First-principles data

1. amorphous SiO2 with 4.1 OH per nm², MoCl5 adsorbed on a full inhibitor layer of (3-aminopropyl)triethoxysilane (bound by APTES + H* → SiC7H18NO2* + C2H6O; 1.4 per nm²), less one molecule per cell,, 1.45 nm² cell: transition-state theory on r2SCAN+rVV10 (remark: not checked against measurements; one patch of a glass that a learned potential made; the slab has a lower form; with estimated vibrations) molecular desorption activation energy from the local Arrhenius slope at 400 °C 1.47 eV, log10 of the attempt frequency for molecular desorption in s⁻¹ at 400 °C 17.9, lg(k_des/s⁻¹), molecular desorption, T = 250 °C 3.7, lg(k_des/s⁻¹), molecular desorption, T = 400 °C 6.9, lg(k_des/s⁻¹), molecular desorption, T = 550 °C 8.9
2. clean W(110) surface, butylsilane adsorbed, slab cell with a surface area of 1.13 nm²: transition-state theory on rev-vdW-DF2//r2SCAN+rVV10 (remark: this method missed its lab check on desorption) molecular desorption activation energy from the local Arrhenius slope at 250 °C 3.05 eV, lg(k_des/s⁻¹), molecular desorption, T = 150 °C -17.7, lg(k_des/s⁻¹), molecular desorption, T = 250 °C -10.7, lg(k_des/s⁻¹), molecular desorption, T = 350 °C -6.0, lg(k_des/s⁻¹), molecular desorption, T = 450 °C -2.7
3. non-crystalline Ta2O5 with 4.7 surface OH groups per square nanometer, tetrakis(dimethylamido)hafnium adsorbed, slab cell with a surface area of 1.27 nm²: transition-state theory on rev-vdW-DF2//r2SCAN+rVV10 (remark: not checked against measurements; one patch of a glass that a learned potential made; the slab has a lower form) molecular desorption activation energy from the local Arrhenius slope at 250 °C 1.68 eV, lg(k_des/s⁻¹), molecular desorption, T = 150 °C 2.8, lg(k_des/s⁻¹), molecular desorption, T = 250 °C 6.7, lg(k_des/s⁻¹), molecular desorption, T = 350 °C 9.2, lg(k_des/s⁻¹), molecular desorption, T = 450 °C 11.1
4. amorphous Si3N4 with 4.3 NH2 and 4.3 NH per 100 Å² of surface, bis(ethylcyclopentadienyl)ruthenium adsorbed on a full inhibitor layer of butanal (bound by butanal → C4H8O*; 0.9 per nm²), slab cell with a surface area of 1.16 nm²: transition-state theory on rev-vdW-DF2//r2SCAN+rVV10 (remark: not checked against measurements; one patch of a glass that a learned potential made; the slab has a lower form; with estimated vibrations) molecular desorption activation energy from the local Arrhenius slope at 250 °C 0.84 eV, lg(k_des/s⁻¹), molecular desorption, T = 150 °C 8.2, lg(k_des/s⁻¹), molecular desorption, T = 250 °C 10.1, lg(k_des/s⁻¹), molecular desorption, T = 350 °C 11.4
5. amorphous WO3 with 4.1 OH per nm² (a model of tungsten's native oxide), MoOF4 adsorbed, 1.46 nm² cell: transition-state theory on optB88-vdW//r2SCAN+rVV10 (remark: not checked against measurements; one patch of a glass that a learned potential made) molecular desorption activation energy from the local Arrhenius slope at 250 °C 0.86 eV, lg(k_des/s⁻¹), molecular desorption, T = 150 °C 6.8, lg(k_des/s⁻¹), molecular desorption, T = 250 °C 8.7, lg(k_des/s⁻¹), molecular desorption, T = 350 °C 10.1, lg(k_des/s⁻¹), molecular desorption, T = 450 °C 11.0
6. non-crystalline HfO2 with 6.7 surface OH groups per square nanometer, HfI4 adsorbed on a full inhibitor layer of ethanol (bound by EtOH + OH* → C2H5O* + H2O; 5.9 per nm²), less one molecule per cell,, slab cell with a surface area of 1.19 nm²: transition-state theory on rev-vdW-DF2//r2SCAN+rVV10 (remark: not checked against measurements; one patch of a glass that a learned potential made; with estimated vibrations) molecular desorption activation energy from the local Arrhenius slope at 250 °C 0.56 eV, lg(k_des/s⁻¹), molecular desorption, T = 150 °C 11.0, lg(k_des/s⁻¹), molecular desorption, T = 250 °C 12.4
7. amorphous TiO2 with 4.1 OH per nm², MoO2Cl2 adsorbed on a full inhibitor layer of bis(dimethylamino)dimethylsilane (bound by SiMe2(NMe2)2 + H* → SiC4H12N* + C2H7N; 2.0 per nm²), 1.46 nm² cell: transition-state theory on rev-vdW-DF2//r2SCAN+rVV10 (remark: not checked against measurements; one patch of a glass that a learned potential made; with estimated vibrations) molecular desorption activation energy from the local Arrhenius slope at 400 °C 0.89 eV, lg(k_des/s⁻¹), molecular desorption, T = 250 °C 8.6, lg(k_des/s⁻¹), molecular desorption, T = 400 °C 10.5, lg(k_des/s⁻¹), molecular desorption, T = 550 °C 11.7
8. clean TiN(100), benzaldehyde adsorbed, slab cell with a surface area of 1.16 nm²: transition-state theory on optB88-vdW//r2SCAN+rVV10 (remark: not checked against measurements) molecular desorption activation energy from the local Arrhenius slope at 250 °C 2.02 eV, lg(k_des/s⁻¹), molecular desorption, T = 150 °C -4.9, lg(k_des/s⁻¹), molecular desorption, T = 250 °C -0.3, lg(k_des/s⁻¹), molecular desorption, T = 350 °C 2.8, lg(k_des/s⁻¹), molecular desorption, T = 450 °C 5.0
9. hydroxylated m-ZrO2(-111) surface (4.5 bridging OH/nm²), tricarbonyl(trimethylenemethane)ruthenium adsorbed on a full inhibitor layer of butanal (bound by butanal + H* → C4H9O*; 3.0 per nm²), less one molecule per cell,, slab cell with a surface area of 1.33 nm²: transition-state theory on optB88-vdW//r2SCAN+rVV10 (remark: not checked against measurements; with estimated vibrations) molecular desorption activation energy from the local Arrhenius slope at 250 °C 1.07 eV, lg(k_des/s⁻¹), molecular desorption, T = 150 °C 5.5, lg(k_des/s⁻¹), molecular desorption, T = 250 °C 8.0, lg(k_des/s⁻¹), molecular desorption, T = 350 °C 9.6
10. non-crystalline Al2O3 with 7.2 surface OH groups per square nanometer, trimethylaluminium adsorbed on a full inhibitor layer of (dimethylamino)trimethylsilane (bound by SiMe3(NMe2) + H* → SiC3H9* + C2H7N; 2.7 per nm²), slab cell with a surface area of 1.11 nm²: transition-state theory on r2SCAN+rVV10 (remark: not checked against measurements; one patch of a glass that a learned potential made; the slab has a lower form; with estimated vibrations) molecular desorption activation energy from the local Arrhenius slope at 250 °C 0.87 eV, log10 of the attempt frequency for molecular desorption in s⁻¹ at 250 °C 19.6, lg(k_des/s⁻¹), molecular desorption, T = 150 °C 9.2, lg(k_des/s⁻¹), molecular desorption, T = 250 °C 11.2, lg(k_des/s⁻¹), molecular desorption, T = 350 °C 12.5
11. clean Ru(0001) surface, MoCl5 adsorbed on a full inhibitor layer of bis(dimethylamino)dimethylsilane (bound by SiMe2(NMe2)2 → SiC6H17N2* + ½ H2; 1.9 per nm²), slab cell with a surface area of 1.57 nm²: transition-state theory on r2SCAN+rVV10 (remark: not checked against measurements; the adsorbed precursor is ionized, so this holds only at about one per cell; with estimated vibrations) molecular desorption activation energy from the local Arrhenius slope at 400 °C 2.20 eV, log10 of the attempt frequency for molecular desorption in s⁻¹ at 400 °C 16.8, lg(k_des/s⁻¹), molecular desorption, T = 250 °C -4.4, lg(k_des/s⁻¹), molecular desorption, T = 400 °C 0.4, lg(k_des/s⁻¹), molecular desorption, T = 550 °C 3.3
12. bare Mo(110), H2 adsorbed on a full inhibitor layer of acetic acid (bound by AcOH → C2H3O* + O* + ½ H2; 3.9 per nm²), 1.54 nm² cell: transition-state theory on optB88-vdW//r2SCAN+rVV10 (remark: r2SCAN+rVV10 missed its lab check on layers' densities and losses) molecular desorption activation energy from the local Arrhenius slope at 250 °C 0.01 eV, lg(k_des/s⁻¹), molecular desorption, T = 150 °C 12.3, lg(k_des/s⁻¹), molecular desorption, T = 250 °C 12.4, lg(k_des/s⁻¹), molecular desorption, T = 350 °C 12.4, lg(k_des/s⁻¹), molecular desorption, T = 450 °C 12.4